Simulation summary

[transition-state theory on optB88-vdW//r²SCAN+rVV10 (no better than guessing on published processes)] bare Mo(110) vs. a-SiO2 (4.1 OH/nm²), initial uptake of bis(ethylbenzene)molybdenum after the inhibitor pyridine (100 Pa; a full layer wherever it stays), precursor at 10 Pa (remark: r2SCAN+rVV10 missed its lab check on sticking probabilities; first steps on ideal surfaces, not a film's selectivity; one patch of a glass that a learned potential made; the limits are for a further step that takes 1 s or no time; the slab has a lower form; this approach missed its lab check on selectivity; uptake on Mo(110) may be too high; uptake on SiO2 is rough): lower limit of log10 of the uptake rate on Mo(110) over that on SiO2 (150 °C) = -16.5, lower limit of log10 of the uptake rate on Mo(110) over that on SiO2 (250 °C) = -12.5, lower limit of log10 of the uptake rate on Mo(110) over that on SiO2 (350 °C) = -10.6, upper limit of log10 of the uptake rate on Mo(110) over that on SiO2 (150 °C) = -13.4, upper limit of log10 of the uptake rate on Mo(110) over that on SiO2 (250 °C) = -8.3, upper limit of log10 of the uptake rate on Mo(110) over that on SiO2 (350 °C) = -4.7